Simulation summary

DFT (PBE) run on C6Hf2Si3Ti (Cm) finished: density = 6.079 g/cm³, mean distance to the nearest neighbour = 1.963 Å, lattice constant a = 5.660 Å, lattice constant b = 9.805 Å, lattice constant c = 5.836 Å, β of the conventional cell = 108.8 °
DFT-LDA run on S3Se (Im-3m) finished: density = 4.170 g/cm³, mean distance to the nearest neighbour = 2.593 Å, lattice constant a = 5.186 Å, mean distance from S to its 6 nearest neighbours = 2.593 Å, mean distance from Se to its 6 nearest neighbours = 2.593 Å [measured: S3Se (phase not stated): density 2.44 g/cm³]
DFT (PBE) run on chalcopyrite copper aluminum disulfide finished: density = 3.419 g/cm³, mean distance to the nearest neighbour = 2.291 Å, lattice constant a = 5.336 Å, lattice constant c = 10.55 Å, mean distance from Al to its 4 nearest neighbours = 2.280 Å [measured: density 3.47 g/cm³ (chalcopyrite), a = 5.32, c = 10.43 Å (chalcopyrite, 298 K)]
DFT (PBE) run on AsGa8P6Sb (Cm) finished: density = 4.394 g/cm³, mean distance to the nearest neighbour = 2.402 Å, lattice constant a = 26.06 Å, lattice constant b = 3.976 Å, lattice constant c = 6.886 Å, β of the conventional cell = 95.08 °